Simulation summary

## BaCaScTaO<sub>6</sub> [F-43m, No. 216]
DFT (r2SCAN) results
D<sub>calc</sub>: 6.177 g/cm3
average nearest-neighbor distance: 2.170 Å
cell length a: 8.128 Å
avg. distance from Ba to its 12 NNs: 2.874 Å
avg. distance from Ca to its 12 NNs: 2.874 Å

## Hf<sub>2</sub>CAs [P6<sub>3</sub>/mmc, No. 194]
DFT (r2SCAN) results
D<sub>calc</sub>: 11.63 g/cm3
average nearest-neighbor distance: 2.435 Å
cell length a: 3.450 Å
lattice constant c: 12.29 Å
Hf-site bond length averaged over the 3 nearest neighbours: 2.343 Å

## Cs<sub>2</sub>K<sub>2</sub>Cd<sub>4</sub>AsP<sub>3</sub> [Cm, No. 8]
DFT (r2SCAN) results
D<sub>calc</sub>: 4.322 g/cm3
average nearest-neighbor distance: 2.938 Å
cell length a: 22.87 Å
unit-cell edge length b: 4.452 Å
lattice constant c: 7.706 Å
angle β between the conventional lattice vectors a and c: 109.7 degrees

## LiTe [P-1, No. 2]
hybrid DFT (HSE06) results
D<sub>calc</sub>: 4.051 g/cm3
average nearest-neighbor distance: 2.794 Å
cell length a: 4.753 Å
unit-cell edge length b: 4.904 Å
lattice constant c: 5.927 Å
Te-site bond length averaged over the 7 nearest neighbours: 2.948 Å

## Ta<sub>2</sub>Fe<sub>2</sub>Ir<sub>3</sub>Rh [Fmmm, No. 69]
DFT (r2SCAN) results
D<sub>calc</sub>: 16.61 g/cm3
average nearest-neighbor distance: 2.704 Å
cell length a: 7.398 Å
unit-cell edge length b: 7.891 Å
lattice constant c: 7.896 Å
Fe-site bond length averaged over the 12 nearest neighbours: 2.733 Å

## Rb<sub>4</sub>H<sub>2</sub>O<sub>2</sub>BrCl [Pm, No. 6]
DFT (r2SCAN) results
D<sub>calc</sub>: 3.221 g/cm3
average nearest-neighbor distance: 2.129 Å
cell length a: 6.813 Å
unit-cell edge length b: 4.460 Å
lattice constant c: 8.770 Å
angle β between the conventional lattice vectors a and c: 108.1 degrees

## La<sub>2</sub>LuNi<sub>2</sub> [Cmmm, No. 65]
DFT (r2SCAN) results
D<sub>calc</sub>: 7.819 g/cm3
average nearest-neighbor distance: 2.755 Å
cell length a: 4.387 Å
unit-cell edge length b: 13.95 Å
lattice constant c: 3.957 Å
Lu-site bond length averaged over the 2 nearest neighbours: 2.820 Å

## HfSn<sub>3</sub>S<sub>3</sub>Se<sub>5</sub> [P3m1, No. 156]
r2SCAN+rVV10 results
D<sub>calc</sub>: 5.705 g/cm3
average nearest-neighbor distance: 2.638 Å
cell length a: 3.750 Å
lattice constant c: 24.52 Å
Hf-site bond length averaged over the 6 nearest neighbours: 2.619 Å

## Hf<sub>2</sub>Si<sub>2</sub>TeSe [P4mm, No. 99]
DFT (PBEsol) results
D<sub>calc</sub>: 8.879 g/cm3
average nearest-neighbor distance: 2.694 Å
cell length a: 3.588 Å
lattice constant c: 9.001 Å
Hf-site bond length averaged over the 8 nearest neighbours: 2.783 Å

## ScCo<sub>3</sub>Al<sub>2</sub> [P4/mmm, No. 123]
DFT (r2SCAN) results
D<sub>calc</sub>: 6.137 g/cm3
average nearest-neighbor distance: 2.500 Å
cell length a: 2.916 Å
lattice constant c: 8.771 Å
Sc-site bond length averaged over the 14 nearest neighbours: 2.760 Å

## Cs<sub>2</sub>K<sub>2</sub>OAt<sub>2</sub> [I4/mmm, No. 139]
DFT (r2SCAN) results
D<sub>calc</sub>: 4.362 g/cm3
average nearest-neighbor distance: 3.061 Å
cell length a: 5.580 Å
lattice constant c: 19.07 Å
avg. distance from K to its 2 NNs: 2.790 Å

## rhodium [I4/mmm, No. 139]
DFT (r2SCAN) results
D<sub>calc</sub>: 12.16 g/cm3
average nearest-neighbor distance: 2.655 Å
cell length a: 3.254 Å
lattice constant c: 2.655 Å
Rh-site bond length averaged over the 10 nearest neighbours: 2.656 Å
measured: Rh (cubic, Fm-3m): density 12.4 g/cm³